CaAu2 (P63/mmc) by r2SCAN -> plasma frequency ω<sub>p</sub> 5.35 eV, root mean square (RMS) electron velocity on the Fermi surface 9.03 ×10⁵ m/s, λ × ρ<sub>0</sub> 16.1 ×10⁻¹⁶ Ω m², minimum plasma frequency 4.62 eV, maximum Drude plasma frequency 5.68 eV, product of resistivity and electron mean free path along the most favourable axis 14.7 ×10⁻¹⁶ Ω m²
Nb<sub>2</sub>As (Pnma, No. 62) by r2SCAN -> plasma frequency ω<sub>p</sub> 3.80 eV, root mean square (RMS) electron velocity on the Fermi surface 4.28 ×10⁵ m/s, λ × ρ<sub>0</sub> 16.2 ×10⁻¹⁶ Ω m², minimum plasma frequency 3.43 eV, maximum Drude plasma frequency 4.34 eV, product of resistivity and electron mean free path along the most favourable axis 13.5 ×10⁻¹⁶ Ω m²
YScMn<sub>2</sub>Si<sub>2</sub>C (Cm, No. 8) by r2SCAN -> plasma frequency ω<sub>p</sub> 2.19 eV, root mean square (RMS) electron velocity on the Fermi surface 2.47 ×10⁵ m/s, λ × ρ<sub>0</sub> 26.8 ×10⁻¹⁶ Ω m², minimum plasma frequency 1.35 eV, maximum Drude plasma frequency 2.75 eV, product of resistivity and electron mean free path along the most favourable axis 17.1 ×10⁻¹⁶ Ω m²
USbSe (P4/nmm, No. 129) by r2SCAN+rVV10 -> plasma frequency ω<sub>p</sub> 4.05 eV, root mean square (RMS) electron velocity on the Fermi surface 5.25 ×10⁵ m/s, λ × ρ<sub>0</sub> 27.0 ×10⁻¹⁶ Ω m², minimum plasma frequency 0.56 eV, maximum Drude plasma frequency 4.94 eV, product of resistivity and electron mean free path along the most favourable axis 18.8 ×10⁻¹⁶ Ω m²